Calculations on ordered K0.5Li0.5 (Pm-3m, cubic) with WC yield a calculated band gap of 0.00 eV.

Calculations on the (11-20) surface of Ca2N (R-3m) (9.0 Å film) with r²SCAN+D4 yield a calculated band gap of 0.00 eV.

Calculations on ZnCdIn4O8 (F-43m) with LDA yield a calculated band gap of 0.87 eV.

With r²SCAN+D3(BJ), we obtain for a nanosheet of Hf3SSe5 (R3, rhombohedral) (layer count 1) a calculated band gap of 1.08 eV.